Computed values

BHF<sub>2</sub>* → BHF* + F* on Ru(0001) by harmonic transition-state theory on r2SCAN+rVV10//rev-vdW-DF2 (remark: the same calculation in rev-vdW-DF2 missed its lab check on barriers; a reactant or product has no intact minimum) -> log10 of the forward rate coefficient in s⁻¹ at 200 °C 5.0, log10 of the forward rate coefficient in s⁻¹ at 300 °C 6.3, log10 of the forward rate coefficient in s⁻¹ at 400 °C 7.3, log10 of the reaction probability per incident gas molecule at 300 °C 0.0
CH<sub>2</sub>C(O)CC(CH)O + O → CH<sub>2</sub>C(O)CC(C)O + OH reaction with all species adsorbed on Mo(110) by harmonic transition-state theory on RPBE//rev-vdW-DF2 -> 200 °C forward rate constant per site at unit coverages, log10(k/s⁻¹) -1.5, 300 °C forward rate constant per site at unit coverages, log10(k/s⁻¹) 1.0, 400 °C forward rate constant per site at unit coverages, log10(k/s⁻¹) 2.7, log10 of the reverse reaction rate per site in s⁻¹ at unit coverages and 300 °C 7.9
the reaction CH2C(C)OH* → CHC(C)OH* + H* on Rh(211) by harmonic transition-state theory on optB88-vdW//rev-vdW-DF2 (remark: the same calculation in rev-vdW-DF2 missed its lab check on barriers) -> log10 of the forward rate coefficient in s⁻¹ at 200 °C 10.2, log10 of the forward rate coefficient in s⁻¹ at 300 °C 10.7, log10 of the forward rate coefficient in s⁻¹ at 400 °C 11.1, log10 of the reverse reaction rate per site in s⁻¹ at unit coverages and 300 °C 6.7